Simulation summary

formula & system & functional & remark & result \\
\hline
α-cristobalite SiO2(101) with 4.9 single silanols per nm² & reaction O-SiH(NMe2)2* + H2O → O-Si(NMe2)2(OH)* + H2 (co-reactant's ligand exchange; following O-H* + SiH(NMe2)3 → O-SiH(NMe2)2* + HNMe2; the grafted Si is bonded to one O of the surface), 1.63 nm² cell & transition-state theory on HSE06-D3(BJ)//r²SCAN+rVV10 with a ωB97M-V cluster correction & r2SCAN+rVV10 missed its lab check on barriers; a higher saddle may lie on the way & log_10 k(300 °C) for barrier crossing by the adsorbed reactant (k in s⁻¹) -4.0; log_10 k(400 °C) for barrier crossing by the adsorbed reactant (k in s⁻¹) -1.6 \\
hydroxylated anatase-phase TiO$_{2}$ (001), terminal OH site density 4.7 per nm² & reaction O-H* + GaMe3 → O-GaMe2* + CH4 (first ligand exchange), 1.28 nm² cell & transition-state theory on HSE06-D3(BJ)//r²SCAN+rVV10 & r2SCAN+rVV10 missed its lab check on barriers & base-10 logarithm of the rate constant (s⁻¹) at 400 °C, with the adsorbed state as the initial state 8.8 \\
otherwise clean Si(001)-2×1 & reaction SiH2Cl* → SiH2* + Cl* (decomposition of an adsorbed fragment; the group's Cl moves to a surface Si atom that is three or more bonds from its site, and its Si atom bonds to a surface Si atom that is two bonds from its site) at the two atoms of one dimer (Ge-SiH2Cl and Ge-Cl), 2.36 nm² cell & transition-state theory on HSE06-D3(BJ)//r²SCAN+rVV10 & r2SCAN+rVV10 missed its lab check on barriers; a state with two lone dangling bonds may have a lower, spin-polarized form; the reference surface relaxed to a lower form & log10 of the rate constant in s⁻¹ at 400 °C 7.9; log10 of the rate constant in s⁻¹ at 600 °C 8.8; log10 of the rate constant in s⁻¹ at 800 °C 9.3 \\
clean Si(001)-(2×1) with rebonded SB steps & reaction NH3(g) → NH2* + H* (dissociative adsorption) at the two atoms of the upper terrace's last dimer (bare Si and bare Si), 4.73 nm² cell & transition-state theory on RPBE//r²SCAN+rVV10 & r2SCAN+rVV10 missed its lab check on barriers; the steps were kept buckled, though a level form with spins is lower in some methods & base-10 logarithm of the rate constant (s⁻¹) at 1000 °C, with the adsorbed state as the initial state 9.3 \\
bare InAs(110) surface & reaction MeOH → OMe* + H* (dissociative adsorption), 1.57 nm² cell & transition-state theory on RPBE//r²SCAN+rVV10 & r2SCAN+rVV10 missed its lab check on barriers & base-10 logarithm of the rate constant (s⁻¹) at 300 °C, with the adsorbed state as the initial state 1.2; base-10 logarithm of the rate constant (s⁻¹) at 400 °C, with the adsorbed state as the initial state 2.9 \\
Ge(110) with H termination away from the reaction site & reaction GeH3* + H* → GeH2* + H2(g) (elimination from an adsorbed fragment; the group's H leaves with the other site's H) at two bonded surface atoms (Ge-GeH3 and Ge-H), 1.36 nm² cell & transition-state theory on HSE06-D3(BJ)//r²SCAN+rVV10 & not checked against measurements & log10 of the rate constant in s⁻¹ at 300 °C -3.6; log10 of the rate constant in s⁻¹ at 400 °C -1.1; log10 of the rate constant in s⁻¹ at 500 °C 0.8 \\
hydroxylated beta-Ga$_{2}$O$_{3}$ (010) surface with 5.8 terminal and 5.8 bridging OH groups per square nanometre & reaction OH* + EtOH → OEt* + H2O (surface group's replacement), 1.37 nm² cell & transition-state theory on ωB97M-V//r²SCAN+rVV10 & not checked against measurements; the barrier may be largely the molecule's release from another site; the products lie above the transition state & base-10 logarithm of the rate constant (s⁻¹) at 400 °C, with the adsorbed state as the initial state 7.4 \\
hydroxyl-terminated α-Al$_{2}$O$_{3}$(0001), 15.3 bridging OH per nm² & reaction (O)2AlMe* + H2O → (O)2Al(OH)* + CH4 (co-reactant's ligand exchange; following O-H* + AlMe3 → O-AlMe2* + CH4 and then O-H* + O-AlMe2* → (O)2AlMe* + CH4; the grafted Al is bonded to two O and one OH of the surface), 1.37 nm² cell & transition-state theory on HSE06-D3(BJ)//r²SCAN+rVV10 & r2SCAN+rVV10 missed its lab check on barriers & base-10 logarithm of the rate constant (s⁻¹) at 300 °C, with the adsorbed state as the initial state 2.1; base-10 logarithm of the rate constant (s⁻¹) at 400 °C, with the adsorbed state as the initial state 3.5 \\
hydroxylated hexagonal La2O3(0001), with 10.0 OH per nm² & reaction O-H* + ZrCl4 → O-ZrCl3* + HCl (first ligand exchange), 1.20 nm² cell & transition-state theory on rev-vdW-DF2//r²SCAN+rVV10 & r2SCAN+rVV10 missed its lab check on barriers; a higher saddle may lie on the way; the products lie above the transition state & log₁₀ of the first-order rate constant for crossing the barrier from an intermediate, in s⁻¹, at 100 °C 3.0; log₁₀ of the first-order rate constant for crossing the barrier from an intermediate, in s⁻¹, at 200 °C 5.2; log₁₀ of the first-order rate constant for crossing the barrier from an intermediate, in s⁻¹, at 300 °C 6.7; log₁₀ of the first-order rate constant for crossing the barrier from an intermediate, in s⁻¹, at 400 °C 7.7 \\
hydroxylated m-HfO$_{2}$($\bar{1}$11) (2.3 terminal OH nm⁻², 2.3 bridging OH nm⁻²) & reaction O-H* + TaF5 → O-TaF4* + HF (first ligand exchange), 1.31 nm² cell & transition-state theory on r²SCAN+rVV10 & this method missed its lab check on barriers; a higher saddle may lie on the way; a lower path may exist; the products lie above the transition state & log_10 k(100 °C) for barrier crossing by the adsorbed reactant (k in s⁻¹) -4.0; log_10 k(200 °C) for barrier crossing by the adsorbed reactant (k in s⁻¹) -0.5; log_10 k(300 °C) for barrier crossing by the adsorbed reactant (k in s⁻¹) 1.7; log_10 k(400 °C) for barrier crossing by the adsorbed reactant (k in s⁻¹) 3.3 \\
bare GaAs(001)c(4×4)α slab & reaction GaCl3(g) → GaCl2* + Cl* (dissociative adsorption; GaCl2 goes to the As atom and Cl to the Ga atom) at the two atoms of one dimer (bare Ga and bare As), the dimer is the middle one of its block, 1.28 nm² cell & transition-state theory on rev-vdW-DF2//r²SCAN+rVV10 & r2SCAN+rVV10 missed its lab check on barriers & base-10 logarithm of the rate constant (s⁻¹) at 400 °C, with the adsorbed state as the initial state 9.8; base-10 logarithm of the rate constant (s⁻¹) at 550 °C, with the adsorbed state as the initial state 10.3; base-10 logarithm of the rate constant (s⁻¹) at 700 °C, with the adsorbed state as the initial state 10.7 \\
(110) surface of RuAl with 1.0 terrace Br per nm² & etch step *Ru + *Br → RuBr(g) (the Ru is an adatom, and takes Br from the terrace), 1.00 nm² cell & transition-state theory on rev-vdW-DF2//r²SCAN+rVV10 & not checked against measurements; its electronic state is in doubt; r2SCAN+rVV10's magnetism here may be an artefact; the products lie above the transition state & log10 of the rate constant for crossing the barrier (in s⁻¹) at 25 °C 9.6; log10 of the rate constant for crossing the barrier (in s⁻¹) at 250 °C 10.8; log10 of the rate constant for crossing the barrier (in s⁻¹) at 600 °C 11.5 \\